{"formula": "a-SiO2 surface with OH coverage of 4.1 nm⁻²", "case": "etch step (*O)3SiF + HBr(g) → (*O)2SiBrF + *OH (HBr breaking the Si-O back bond), central Si with r(Si–F) = 1.58 Å and r(Si–O) = 1.60, 1.61, 1.63 Å before reaction, scissile bond 1.63 Å, A_cell = 1.45 nm²", "xc": "transition-state theory on RPBE//r2SCAN+rVV10", "remark": "r2SCAN+rVV10 missed its lab check on barriers; one patch of a glass that a learned potential made; one site of one small amorphous model; the reference surface relaxed to a lower form; the surface is metastable, as it has a lower form", "log10 of the elementary-step rate per free surface site in s⁻¹ from the gas at p = 1 Torr and T = 25 °C": -22.2, "log10 of the elementary-step rate per free surface site in s⁻¹ from the gas at p = 1 Torr and T = 250 °C": -11.6, "log10 of the elementary-step rate per free surface site in s⁻¹ from the gas at p = 1 Torr and T = 600 °C": -5.9}
{"formula": "mono-H-terminated diamond(100)-(2×1) with one H per dimer atom", "case": "etch step (*C)2(*CH)CH + HF(g) → (*C)2CHF + *CH2 (HF breaking the C-C dimer bond), 1.01 nm² supercell", "xc": "transition-state theory on HSE06-D3(BJ)//r2SCAN+rVV10", "remark": "r2SCAN+rVV10 missed its lab check on barriers", "log10 of the elementary-step rate per free surface site in s⁻¹ from the gas at p = 1 Torr and T = 25 °C": -44.6, "log10 of the elementary-step rate per free surface site in s⁻¹ from the gas at p = 1 Torr and T = 250 °C": -23.9, "log10 of the elementary-step rate per free surface site in s⁻¹ from the gas at p = 1 Torr and T = 600 °C": -12.8, "log base 10 of the per-second reaction rate constant of the adsorbed species at 25 °C": -38.1}
{"formula": "Si(100)-(2×1) with one Si–OH and one Si–H on every dimer (same-side OH ordering along the row)", "case": "reaction O-H* + Si2Cl6 → O-Si(SiCl3)Cl2* + HCl (first ligand exchange; SiCl3 = trichlorosilyl), 1.18 nm² surface cell", "xc": "transition-state theory on HSE06-D3(BJ)//r2SCAN+rVV10", "remark": "r2SCAN+rVV10 missed its lab check on barriers; a higher saddle may lie on the way; a lower path may exist", "common logarithm of the reaction rate in s⁻¹ per open site under 1 Torr of reactant gas at 100 °C": 1.5, "common logarithm of the reaction rate in s⁻¹ per open site under 1 Torr of reactant gas at 200 °C": 1.0, "common logarithm of the reaction rate in s⁻¹ per open site under 1 Torr of reactant gas at 300 °C": 0.7, "common logarithm of the reaction rate in s⁻¹ per open site under 1 Torr of reactant gas at 400 °C": 0.5, "base-10 log of the elementary-step rate constant, in s⁻¹, from the adsorbed initial state at 100 °C": 5.6, "base-10 log of the elementary-step rate constant, in s⁻¹, from the adsorbed initial state at 200 °C": 6.9}
{"formula": "hydrogen-passivated germanium (110) surface", "case": "reaction GeH3SiH3(g) + H* → GeH3* + SiH4(g) (exchange with a surface group; the molecule's Ge atom gives one of its own H atoms to the leaving group, and takes the surface's) at a surface Ge atom, surface cell area 1.36 nm²", "xc": "transition-state theory on ωB97M-V//r2SCAN+rVV10", "remark": "not checked against measurements", "common logarithm of the barrier-crossing frequency per free site, in s⁻¹, from the gas at 1 Torr and 300 °C": -8.6, "common logarithm of the barrier-crossing frequency per free site, in s⁻¹, from the gas at 1 Torr and 400 °C": -6.9, "common logarithm of the barrier-crossing frequency per free site, in s⁻¹, from the gas at 1 Torr and 500 °C": -5.6, "log10[k(300 °C)/s⁻¹], starting from the adsorbed state": -0.4, "log10[k(400 °C)/s⁻¹], starting from the adsorbed state": 1.5, "log10[k(500 °C)/s⁻¹], starting from the adsorbed state": 3.0}
{"formula": "otherwise H-covered (0001) surface of 4H-SiC", "case": "reaction H(g) + Cl* → HCl(g) (abstraction by a radical) at a surface Si atom, neighbouring Si capped by H, 0.98 nm² simulation cell", "xc": "transition-state theory on r2SCAN+rVV10", "remark": "this method missed its lab check on barriers", "common logarithm of the barrier-crossing frequency per free site, in s⁻¹, from the gas at 1 Torr and 1100 °C": 3.9, "common logarithm of the barrier-crossing frequency per free site, in s⁻¹, from the gas at 1 Torr and 1350 °C": 4.2, "common logarithm of the barrier-crossing frequency per free site, in s⁻¹, from the gas at 1 Torr and 1600 °C": 4.4}
{"formula": "Ge(001)-2x1:H", "case": "reaction SiH2Cl2(g) + H* → SiH2Cl* + HCl(g) (exchange with a surface group; the molecule's Si atom gives one of its own H atoms to the leaving group, and takes the surface's) at a surface Sn atom next to Ge, surface cell area 2.56 nm²", "xc": "transition-state theory on ωB97M-V//r2SCAN+rVV10 with a CCSD(T) cluster correction", "remark": "not checked against measurements", "common logarithm of the barrier-crossing frequency per free site, in s⁻¹, from the gas at 1 Torr and 300 °C": -11.2, "common logarithm of the barrier-crossing frequency per free site, in s⁻¹, from the gas at 1 Torr and 400 °C": -9.1, "common logarithm of the barrier-crossing frequency per free site, in s⁻¹, from the gas at 1 Torr and 500 °C": -7.5, "log10[k(300 °C)/s⁻¹], starting from the adsorbed state": -2.8, "log10[k(400 °C)/s⁻¹], starting from the adsorbed state": -0.4, "log10[k(500 °C)/s⁻¹], starting from the adsorbed state": 1.4}